DFT results

| Formula | Space group | Case | Functional | Remark | Result | measured |
|---|---|---|---|---|---|---|
| Hf₂SnS₃Se₃ | Cm | 2D slab, 2 layers | PBE0@PBE | - | ionization energy 6.74 eV | - |
| Ti₂NbCN₂ | Immm | P substitutional on N (PN), 10% P | DFT (PBEsol) | - | density of states N(E) averaged over approximately EF ± 0.4 eV 0.380 states/eV per atom | - |
| Al₂O₃ | R3m | - | HSE06@PBE | - | calculated band gap 5.71 eV | Al2O3 (α (sapphire), R-3c): band gap 8.8 eV |
| Bi₃SbSeTe₅ | P1 | - | PBE+D3(BJ) | - | V/N 32.5 A^3/atom | - |
| RbNaHI | P4mm | (110) slab, 9.2 Å film | AM05 | - | E_vac − E_CBM 0.77 eV | - |
| Al₂Ga₂SbAs₃ | Cmm2 | - | DFT (PBEsol) | - | formation energy -0.28 eV atom⁻¹ | - |
| ordered Sn₀.₈₇₅Si₀.₁₂₅ | P3m1 | neutral Sn vacancy (VSn) (site 6 of 7), 32-atom cell | DFT (PBE) | - | calculated E_gap (HOMO-LUMO) 0.000 eV | - |
| ordered Si₀.₅Ge₀.₅ | P1 | neutral Ge vacancy (VGe) (site 1 of 6), 24-atom cell, Si-rich | DFT (PBE) | doubtful: the cell, or its vacuum, may be too small for this result | E_f 2.73 eV | - |
| NbAsP | C2/m | - | DFT (r2SCAN) | - | shortest interatomic distance d_min 2.221 angstrom | - |
| SrSnO₃ | R3̄ | In substitutional on Sn (InSn), 1 in 6 | DFT (r2SCAN) | - | lattice constant a 5.644 angstrom; cell length c 16.22 angstrom; mean dopant–neighbour distance over the 6 closest atoms 2.172 angstrom; relative change in mean atomic volume 0.753 % | - |
| CdHg₂S₃ | P3m1 | - | DFT (PBEsol) | - | V/N 25.3 A^3/atom | - |
| ZrN | - | (101̄0) slab, about 11 Å thick | DFT (PBEsol) | - | work function 4.01 eV | - |
| GaSe | P-6m2 | sheet, 2 layers | PBE+D3(BJ) | - | cleavage energy 0.30 J/m2 | - |
| AlB2-type YB2 | P6/mmm | - | WC | - | density of states N(E) averaged over approximately EF ± 0.4 eV 0.340 states/eV per atom | - |
| LiCrSSe | R3m | neutral S-on-Se antisite defect (SSe), 28-atom cell, from the pure elements | DFT (PBE) | - | E_f -0.31 eV | - |
| PbSnSe₂Te | R3m | Sb substitutional on Te (SbTe), 1 in 7 | optB88-vdW | - | density of states N(E) averaged over approximately EF ± 0.4 eV 0.468 states/eV per atom | - |
| MnSe | R-3m | neutral Mn vacancy, 28-atom cell | DFT (PBEsol) | doubtful: the moment doesn't fit the electron count, so bands are partly filled on this k-mesh | total spin magnetic moment of the cell 4.107 Bohr magnetons; maximum site-projected spin moment 3.954 Bohr magnetons | - |
| ordered SnS₁.₂₅Se₀.₇₅ | - | 2D slab | hybrid DFT (HSE06) | doubtful | ionization energy 6.64 eV | - |
| Cd₆SSe₂Te₃ | P3m1 | neutral Cd vacancy (VCd) (site 2 of 6), 36-atom cell, from the pure elements | PET-OMat-S (machine-learned potential) | - | E_f 2.68 eV | - |
| ordered ZnS₀.₂Te₀.₈ | R3m | Ga substitutional on Zn (GaZn) (site 2 of 5), 1 in 20 | BLYP+D3 | doubtful: it includes the strain energy of another functional's geometry | ΔE_sub 0.29 eV | - |
| Mg4ZnO5 | Immm | (001) surface, 7.4 Å film | PBEsol+D3(BJ) | - | surface energy γ 3.07 J/m2 | - |
| TiN | - | S substitutional on N (SN), 1 in 16 | DFT (PBE) | doubtful | ΔE_sub 2.79 eV | - |
| AgCuAl₂ | P2/m | - | DFT (PBE) | - | lattice constant a 4.614 angstrom; unit cell dimension b 2.920 angstrom; cell length c 4.898 angstrom | - |
| CaCuP | P6₃/mmc | (112̄0) slab, 6.0 Å film | optB88-vdW | doubtful: it includes the strain energy of another functional's geometry | surface energy γ 1.41 J/m2 | - |